DFT results

We ran HSEsol on Ti3AuIn2 (P4/mmm) and found that its calculated band gap is 0.00 eV.

When α′-Ag3In (Pm-3m) (+1.2% uniaxial strain along [111]) is calculated with LAK, the density of states within about 0.2 eV of the Fermi level is 0.284 states/eV per atom and the mean Fermi velocity is 13.05 10⁵ m/s.

When AgCuS (Cmcm) (-2% (001) biaxial strain) is calculated with r2SCAN, the energy relative to the unstrained cell is 7.827 meV/atom and the mean in-plane stress, positive in tension is -3.461 GPa.

We ran PBEsol on Fe5CoPd2Ni2 (P4/mmm) (+2% biaxial strain in (001), no Poisson relaxation) and found that its density of states within about 0.2 eV of the Fermi level is 0.887 states/eV per atom, its spin polarisation near the Fermi level is -63.31 %, its largest spin moment on one atom is 2.953 μB, its energy relative to the unstrained cell is 10.12 meV/atom and its mean in-plane stress, positive in tension is 6.757 GPa.

When fergusonite LuNbO4 is calculated with HSE06, the onset of strong absorption (10 per μm) is 5.697 eV, the reflectance at 589 nm is 13.62 %, the refractive index at 589 nm is 2.170, the extinction coefficient at 589 nm is 0.000, the refractive index at 193 nm is 2.965 and the extinction coefficient at 193 nm is 0.920.

When C22H12S2 (P2_1) (under an applied pressure of 4 GPa) is calculated with M06-SX, the calculated smallest direct gap is 2.107 eV.

When W2MnPtNi2 (P4mm) is calculated with r2SCAN (remark: not the ground state), the energy of formation is -0.04 eV/atom.

We ran PET-OMat-S (machine-learned potential) on CaAuP (P-6m2) (remark: without LO-TO splitting) and found that its top optical phonon is 233 cm-1.

When AlSCl (R3m) (+0.8% axial strain in the [11-20] direction) is calculated with r²SCAN+D3(BJ), the volume is 23.0 Å³/atom.

We ran LDA on PbHg2Se2Te (P3m1) and found that its energy of formation is -0.22 eV/atom.

When MoRu5CoAl5 (I-4m2) is calculated with r2SCAN, the volume is 13.2 Å³/atom.

We ran LDA on 3R-CuInO2 and found that its lowest optical phonon at the zone centre (negative if imaginary) is 119.6 cm⁻¹.

When Sc6IrCo (I4/mmm) is calculated with r2SCAN, the net moment is 0.07 μB/atom.

We ran PBEsol on Ni3GeSe4 (Amm2) and found that its calculated band gap is 0.00 eV.

When Cd2SnGeAs4 (I-42m) is calculated with PBEsol, the energy of formation is -0.03 eV/atom.

We ran PBE+U on K3LuMn2O7 (P6_3/mmc) and found that its largest spin moment on one atom is 3.130 μB.